First-principles data

Q: What does MGGAC give for C19H14F6N2 (space group P-1, no. 2) (under 1 GPa) (remark: doubtful)?
A: The hole effective mass m_h* harmonically averaged over directions is 4.352 mₑ.

Q: What does DFT (PBEsol) give for In2AlPAs2 (space group P3m1) (at 6 GPa)?
A: The hole effective mass m_h* harmonically averaged over directions is 0.158 mₑ.

Q: What does r2SCAN+D3(BJ) give for C6H13ClN2 (space group Cmc2_1, no. 36) (remark: doubtful)?
A: The hole effective mass m_h* harmonically averaged over directions is 7.307 mₑ.

Q: What does GLLB-SC give for rock-salt CaO (space group Fm-3m) (-2.4% biaxial strain in the (110) plane)?
A: The hole effective mass m_h* harmonically averaged over directions is 1.064 mₑ.

Q: What does DFT-LDA give for Ca2HfGeO6 (space group I4/m) (remark: doubtful)?
A: The hole effective mass m_h* harmonically averaged over directions is 1.971 mₑ.

Task: estimate the rVV10 result for C4H12I2CuN20 (space group P4nc, no. 104).
Answer: hole effective mass m_h* harmonically averaged over directions 0.996 mₑ and max. atomic spin moment m_s 0.621 μ_B

Q: What does rVV10 give for C14H12Cl6Si2 (space group P-1, no. 2) (under 1.5 GPa) (remark: doubtful)?
A: The hole effective mass m_h* harmonically averaged over directions is 2.424 mₑ.

Q: What does GLLB-SC give for the magnesium lead phosphide MgPbP2 (space group I-42d, no. 122) (+2.4% axial strain along [001] at fixed cross-section)?
A: The hole effective mass m_h* harmonically averaged over directions is 0.247 mₑ.

Task: estimate the GLLB-SC result for C14H12N2O4 (space group P-1, no. 2) (under 6 GPa).
Answer: hole effective mass m_h* harmonically averaged over directions 1.908 mₑ

Q: What does mBJ give for KH2PO3Se (space group Cm) (remark: doubtful)?
A: The hole effective mass m_h* harmonically averaged over directions is 6.155 mₑ.

Q: What does r2SCAN meta-GGA give for the tin gallium sulfide SnGa4S7 (space group Pc, no. 7)?
A: The hole effective mass m_h* harmonically averaged over directions is 1.456 mₑ.

Task: estimate the vdW-DF-C09 result for ordered PbMg0.5Zn1.5S3 (space group Pm, no. 6).
Answer: hole effective mass m_h* harmonically averaged over directions 0.701 mₑ

Task: estimate the TASK result for C10H34N4Na2O22P4 (space group P-1, no. 2) (remark: doubtful).
Answer: hole effective mass m_h* harmonically averaged over directions 6.786 mₑ

Task: estimate the DFT (PBEsol) result for Ag2MnSiSe4 (space group I-4, no. 82) (remark: doubtful).
Answer: hole effective mass m_h* harmonically averaged over directions 1.266 mₑ

Q: What does r2SCAN meta-GGA give for PbCd3SeTe3 (space group R3m, no. 160)?
A: The hole effective mass m_h* harmonically averaged over directions is 1.620 mₑ.

Task: estimate the r2SCAN meta-GGA result for the sodium mercury phosphide Na4HgP2 (space group R-3m, no. 166) (ε_[0001] = +0.75%, uniaxial).
Answer: hole effective mass m_h* harmonically averaged over directions 0.831 mₑ, total energy per atom referenced to zero strain 0.204 meV atom⁻¹ and uniaxial stress (+ tensile, − compressive) 0.384 GPa

Task: estimate the r2SCAN meta-GGA result for the iron lead tantalum oxide FePb2TaO6 (space group I4/m, no. 87) (remark: not the ground state; doubtful).
Answer: hole effective mass m_h* harmonically averaged over directions 0.748 mₑ

Task: estimate the SCAN result for CaTlInPbBr6 (space group R3, no. 146).
Answer: hole effective mass m_h* harmonically averaged over directions 5.771 mₑ

Q: What does DFT (PBEsol) give for HfSeCl2 (space group R3m, no. 160)?
A: The hole effective mass m_h* harmonically averaged over directions is 0.638 mₑ.

Task: estimate the r2SCAN meta-GGA result for BaTa2As2O11 (space group R-3m, no. 166) (applied [1-100]–[11-20] shear of +3%) (remark: doubtful).
Answer: hole effective mass m_h* harmonically averaged over directions 1.570 mₑ

Task: estimate the GLLB-SC result for the gold chloride AuCl3 (space group P2_1/c, no. 14) (under 8 GPa) (remark: doubtful).
Answer: hole effective mass m_h* harmonically averaged over directions 1.146 mₑ

Task: estimate the DFT (PBEsol) result for the magnesium beryllium zinc selenide MgBeZn2Se4 (space group Ama2, no. 40).
Answer: hole effective mass m_h* harmonically averaged over directions 0.333 mₑ and energy relative to the I-42m ordering 12.83 meV atom⁻¹

Task: estimate the r2SCAN+SOC result for Pb2ZrO2Se2 (space group I4/mmm) (+2% uniaxial strain along [110]).
Answer: hole effective mass m_h* harmonically averaged over directions 0.258 mₑ, total energy per atom referenced to zero strain 5.089 meV atom⁻¹ and uniaxial stress (+ tensile, − compressive) 3.917 GPa

Q: What does r2SCAN+rVV10 give for COS (space group R3m) (+1% biaxial strain in the (10-10) plane) (remark: doubtful)?
A: The hole effective mass m_h* harmonically averaged over directions is 3.410 mₑ.